According to r2SCAN, MoYON₂ (space group P1, triclinic) has a nitrogen 2p occupation number per atom of 4.0 and an occupied N 2p band center relative to the Fermi level of -4.44 eV.
According to r²SCAN+rVV10 shifted to the HSE06 gap, NaRbCsBP₂ (space group C2/m, monoclinic) has a n_∞ of 2.19, a clamped-ion dielectric permittivity ε(∞) of 4.79, an optical constant n at 589 nm of 2.44, a long-wavelength birefringence of 0.341, a 589 nm birefringence of 0.558 and a threshold energy for direct absorption of 1 per micrometer of 2.73 eV.
According to r2SCAN, Na₂HAt (space group P4/nmm, tetragonal) has a d_NN(Na–H) of 2.29 angstrom and a d_NN(Na–At) of 3.27 angstrom.
At the r2SCAN level, Cu₂Pd₃Si (space group Cmmm, orthorhombic) shows a resistivity–mean free path product along the worst axis of 15.7 ×10⁻¹⁶ Ω m².
At the r2SCAN level, SrMgPdSi2 (space group I-4m2) shows an EFG V_zz (Si) of -2.35 ×10²¹ V/m² and a Si quadrupolar asymmetry parameter η_Q of 0.43.
At the r²SCAN shifted to the HSE06 gap level, BaAgTlF₆ (space group P312, trigonal) shows an ordinary refractive index at 589 nm of 1.56 and a refractive index at 589 nm for light polarized along c of 1.53.
According to r2SCAN, Rh₇Yb₄As₆ (space group Im-3m, cubic) has a volume-normalized absorption cross section of a small nanosphere in water (400–700 nm) of 17 μm²/μm³ and a volume-normalized absorption cross section of a small nanosphere in water (700–1350 nm) of 5.3 μm²/μm³.
According to r2SCAN, Ir₅Ca₂Si₄ (space group Fmmm, orthorhombic) has a Ca 3d PDOS at E_F (states/eV/Ca atom) of 0.31, an Ir 5d PDOS at E_F (states/eV/Ir atom) of 0.34 and a Si 3p PDOS at E_F (states/eV/Si atom) of 0.25.
At the r2SCAN level, ScPaTi2O8 (space group I-4) shows an electron effective mass of 10.00 mₑ.
According to r2SCAN, RhAcK₂O₅ (space group Immm, orthorhombic) has a magnitude of the Rh spin magnetic moment with spin-orbit coupling of 0.88 Bohr magnetons.
At the r2SCAN level, AlGaMg (space group P-6m2, hexagonal) shows an enthalpy of formation of -0.04 eV/atom.
According to r²SCAN+rVV10, BiLa₃S₆ (space group R-3, rhombohedral) has a sulfur 3p occupation number per atom of 4.8 and a VBM-referenced center of mass of the occupied S 3p partial DOS of -1.81 eV.